Simulation summary

interstitial H in the near-interface region of the HfO₂/GaN(0001) system, depth 4.6 Å in amorphous HfO₂ from interface 2 (N-polar (0001̄) GaN/a-HfO₂), q = +1: bonded to 1 O, q = -1: bonded to 3 Hf by r2SCAN (remark: one site in one model; a metastable level in HSE06; the H stays a proton, with its electrons on the stack's own atoms; not converged with the cell's size; the same calculation in HSE06 missed its lab check) -> thermodynamic charge transition level ε(0/-1) referenced to the GaN valence band maximum 1.22 eV